Simulation summary

Task: estimate the r2SCAN result for N on O's site in α-quartz SiO2 (space group P3221) (net spin 1 μB at charge 0 and 0 μB at charge -1).
Answer: generalised configuration coordinate offset ΔQ between the 0 and -1 charge states 1.68 amu^½ Å and largest atomic displacement between the 0 and -1 charge states 0.14 angstrom

Q: What does rev-vdW-DF2 give for an ordered monolayer of the alkene C6H12 (Si-H* + R-CH=CH2 → Si-CH2CH2R*, R = butyl) on (2×1) phase of H on Si(100) with all dimers doubly occupied (one H per dimer atom) (3.38 molecules per nm², 2 per cell) (remark: this kind of calculation missed its lab check; such tilts were far too large)?
A: The average inclination of the tails to the substrate normal is 60 deg.

Task: estimate the r2SCAN with a full core hole result for an O atom (of a hydroxyl; neighbours Ga at 2.12 Å (which has 5 O), In at 2.23 Å (6 O), In at 2.27 Å (5 O); H at 0.964 Å; 0.96 Å from the defect) at interstitial H (charge +1; as a hydroxyl; nearest metals In at 2.6 Å, Ga at 2.6 Å, In at 3.0 Å, Ga at 3.0 Å and Zn at 3.5 Å) in a-InGaZnO4 (low density, 5.53 g/cc) (1 eV broadening, energy scale calibrated to ZnO's measured peak) (remark: such values missed their lab check; a learned potential made the glass; includes a lasting rearrangement of the glass).
Answer: O K-edge onset energy (σ = 0.25 Mb) 533.25 eV, centroid energy of the O K-edge absorption spectrum between 528 and 548 eV 539.46 eV, photon energy of the 1st of 2 absorption maxima at the oxygen K edge 535.1 eV and photon energy of O K-edge absorption peak 2 of 2 541.1 eV

Q: What does PBEsol ΔSCF on HSE06 geometries give for a Si atom (bonded to 1 O at 1.67 Å and 3 Si at 2.32 to 2.35 Å; 4.1 Å from the defect's centre; 1.0 Å into the Si from the interface) at a Si vacancy (charge 0; 1.0 Å into the Si from the interface) in a stack of (110)Si/SiO2 structure (remark: atoms' shifts narrowly missed their lab check; one small model of the interface; atoms move off their sites; the frozen core made Si's shifts 12% too large in test molecules)?
A: The final-state (screening) contribution to the Si 2p binding energy shift relative to the same atom in the defect-free structure is -0.01 eV.

Q: What does r2SCAN give for Pca2₁ Hf0.5Zr0.5O2 with 6.25% Nb on cation sites and 3.12% N on anion sites (stress-free, one quasi-random Hf15Zr15Nb2O62N2 cell, uniform polarization reversal with the polar and spacer layers swapping roles) (remark: not checked against measurements; another path to the same state is lower)?
A: The polarization switching barrier is 58.2 meV per formula unit.

Task: estimate the binary-encounter-Bethe (BEB) theory on Hartree-Fock orbitals with an ωB97M-V threshold result for gaseous Sn(SiH3)2 (name: bis(silyl)tin) (remark: not checked against measurements).
Answer: total electron-impact ionization cross section Q_ion(10 eV) 0.882 Å², total electron-impact ionization cross section Q_ion(12 eV) 2.10 Å², total electron-impact ionization cross section Q_ion(15 eV) 4.27 Å², total electron-impact ionization cross section Q_ion(20 eV) 7.85 Å², total electron-impact ionization cross section Q_ion(30 eV) 12.1 Å² and total electron-impact ionization cross section Q_ion(50 eV) 14.1 Å²

Task: estimate the RPBE on r2SCAN+rVV10 geometries result for a short-circuited Mo(110)/ZrO2(100)/Mo(110) capacitor with a tetragonal (P42/nmc) film (8 cation planes thick, clamped to the polar phase's lattice, pseudocubic indices, fourfold axis in the plane along the polar phase's long axis, bcc Mo strained to fit the film, abrupt single-domain model) (remark: the same calculation in HSE06 missed its lab check).
Answer: average electron Schottky barrier of the top and bottom interfaces 0.72 eV and mean Schottky barrier for holes at the two interfaces 3.41 eV

Q: What does rev-vdW-DF2 give for the reaction AlH(N(CH3)2)* → Al(N(CH3)2)* + H* on Al-terminated RuAl(100) (remark: this method puts whole depositions too far uphill)?
A: The ΔE_rxn (species adsorbed separately) is 0.63 eV.

Task: estimate the r2SCAN on r2SCAN+rVV10 geometries result for an Al atom (bonded to 3 C, and to N of the surface) of intact adsorbed AlMe3 on amorphous Si3N4 with 4.3 NH2 and 4.3 NH per nm² (coverage 0.86 per nm²) (remark: one small patch, and a learned potential made the glass; the surface is metastable, as it has a lower form).
Answer: Bader charge on Al in the ground state 2.31 e, net Bader charge of the core-ionized aluminum atom, core-hole charge included 2.38 e and adsorbate's uptake of Bader electrons in response to core ionisation (overstates the charge transfer) 0.19

Task: estimate the HSE06 + Boltzmann transport with a constant mean free path result for Pd3Ga7 (space group Im-3m) (r2SCAN structure) (remark: the same calculation in r2SCAN missed its lab check; the mean Hall coefficient's sign depends on the scattering that is assumed).
Answer: initial slope dρ_H/dB of the ordinary Hall resistivity at 295 K (negative if electron-like) 2.44 ×10⁻¹⁰ m³/C

Q: What does r2SCAN ΔSCF give for a Zn atom (neighbours O at 1.99, 2.05, 2.05 and 2.14 Å; H at 1.82 Å; nearest metal In at 2.74 Å; 1.82 Å from the defect) at interstitial H (charge -1; as H on metal; nearest metals Zn at 1.8 Å, In at 1.9 Å, In at 2.8 Å, Zn at 3.1 Å and Ga at 3.3 Å) in amorphous 3:1:2 indium-gallium-zinc oxide (remark: not checked against measurements; a learned potential made the glass; usually not the lowest form at this charge; without the cell's charged background, about 0.2 eV higher per unit of positive charge)?
A: The XPS chemical shift ΔEb of the Zn 2p level relative to its mean in the defect-free film is -0.13 eV.

Task: estimate the PBEsol + Landauer transport result for the asymmetric 35° grain boundary (7 -9 2 13)/(-5 -1 6 17) in hcp Ru (remark: the same calculation in r2SCAN missed its lab check).
Answer: ASR (area-specific resistance) 0.708 fΩ m², mean probability of electron backscattering into the (7 -9 2 13) grain for incidence from that grain 54.6 %, mean probability of electron backscattering into the (-5 -1 6 17) grain for incidence from that grain 55.6 % and Landauer conductance per unit cross-sectional area 0.7788 ×10¹⁵ S/m²

Task: estimate the r2SCAN+rVV10 result for the reaction Si-O + HF → Si-F + H-O of one molecule with one Si-O bond in amorphous SiO2 (OH/Si = 1/6, modeled as Si36O75H6) (at one 1.61 Å bond picked as typical, with the attacked Si bonded to 4 O, and the leaving O to 2 Si at an angle of 156° to the bond, before the molecule comes) (remark: the glass is a bond-switching model).
Answer: net Bader charge of the silicon atom under attack 3.27 e and AIM charge on the departing oxygen atom -1.63 e

Q: What does PBE0-D3(BJ)//ωB97X-D3(BJ) give for the gas-phase dissociative electron attachment e⁻ + SnCl3(OEt) → SnCl3⁻ + OEt (remark: not checked against measurements; a structure keeps a stray imaginary mode)?
A: The minimum energy thermochemically required for the reaction at 0 K is -1.15 eV.

Q: What does r2SCAN+rVV10 give for a surface O atom (bonded to H and 3 Ti; level with the adsorbate-free surface's top heavy atom) beside adsorbed atomic H on O-terminated TiN(111) (1 ML of O on the sites of the next N layer, with H on one third of the O atoms) (coverage 1.08 per nm²) (remark: an idealized termination; at best metastable, as a reacted form is lower)?
A: The O–H bond length is 0.96 angstrom, the distance from O to its nearest bonded Ti neighbour is 2.12 angstrom and the longest O-Ti bond distance is 2.13 angstrom.

Task: estimate the r2SCAN on r2SCAN+rVV10 geometries result for an unsupported (101) nanosheet comprising 8 cationic layers of orthorhombic Pca21-HfO2 (polar axis c, with 1 H2O taken up on each face and 1 × (H⁺ taken off on the positive face and H⁺ added on the negative face) per 36 Å² cell) (remark: not checked against measurements; sensitive to the arrangement of H).
Answer: vacuum level difference between the polar faces (positive minus negative) -0.27 eV

Q: What does r2SCAN give for V2IrB2 (space group Pnnm) (r2SCAN structure, axes c < a < b)?
A: The specific Sharvin conductance, (111) plane is 0.634 ×10¹⁵ S/m².

Q: What does ωB97X-D3(BJ) give for the TS of the ligand exchange RuF5(g) + SiH2Cl2(g) → RuClF4(g) + SiH2ClF(g) (quartet path)?
A: The r_Si–F (forming bond) is 1.84 angstrom and the MBO(Si···F) for the bond being formed is 0.56.

Task: estimate the r2SCAN-D4//PBE0-D3(BJ) result for the gas-phase reaction BF3 + H2S → BF2(SH) + HF (remark: not checked against measurements).
Answer: ΔrH(298 K) 79.2 kJ mol⁻¹

Q: What does ωB97M-V without VV10//ωB97X-D3(BJ) give for gaseous MoH(CO)3 (name: tricarbonylhydridomolybdenum) (remark: not checked against measurements)?
A: The rotationally averaged electronic polarisability in the static limit is 14.0 Å³.

Q: What does r2SCAN+rVV10//rev-vdW-DF2 give for the splitting of surface-bound SiH3I into adsorbed SiH3 and one iodine adatom on the silicon-terminated (111) face of C54-structure TiSi2 precovered with 15.4 extra silicon atoms per square nanometer (1.36 nm² cell) (remark: not checked against measurements; the surface itself rearranges; the layer rearranges into a lower form than its reference; the layer is metastable)?
A: The ΔE_rxn (species adsorbed separately) is -1.65 eV.

Task: estimate the LAK on r2SCAN geometries result for an O atom (bonded to 3 Ga at 1.84 to 1.93 Å) (the lower in coupling of 2 such) in amorphous 1:2:1 indium-gallium-zinc oxide (defect-free, quenched sample 3) (remark: such values missed their lab check; a learned potential made the glass).
Answer: ¹⁷O NMR quadrupolar coupling parameter C_Q 4.25 MHz

Q: What does transition-state theory on rev-vdW-DF2//r2SCAN+rVV10 give for the reaction O-H* + MoO2Cl2 → O-MoO2Cl* + HCl at a full inhibitor layer of trimethoxy(propyl)silane (bound by Si(nPr)(OMe)3 + H* → SiC5H13O2* + CH4O; 1.6 per nm²) on a-Ta2O5 with a surface OH coverage of 4.7 per nm² (1.27 nm² cell, gas at 10 Pa) (remark: not checked against measurements; one patch of a glass that a learned potential made; the slab has a lower form; with estimated vibrations)?
A: The Arrhenius activation energy of the reaction from the adsorbed state at 400 °C is 0.66 eV, the log10(k/s⁻¹) from the adsorbed state at 400 °C is 8.3, the log10(k_rev/s⁻¹) at 400 °C is 10.3 and the log10 γ (γ = reaction probability per collision) at 400 °C is -3.8.

Q: What does ωB97M-V//ωB97X-D3(BJ) give for the vapor-phase elimination of atomic H from CHFClBr to give CFClBr (remark: not checked against measurements)?
A: The energy required to break the bond at T = 0 K is 4.12 eV.